First-principles data

Formula	Symmetry	Method	Cohesive energy with spin-orbit coupling [eV/atom]
AlTiTaO$_{6}$	P4$_{2}$nm	r2SCAN	6.87
LHO	P2$_{1}$	r2SCAN	7.41
IrP$_{3}$O$_{9}$	P-1	r2SCAN	5.19
CaTa$_{2}$N$_{4}$	Cmcm	r2SCAN	6.57
LiNbWO6	P-421m	r2SCAN	6.20
CaLa$_{2}$HfO$_{6}$	P2$_{1}$/c	r2SCAN	6.97
Mg$_{3}$WO$_{6}$	P2$_{1}$/c	r2SCAN	5.69
Ca$_{3}$Ta$_{2}$O$_{8}$	I4$_{1}$/a	r2SCAN	6.69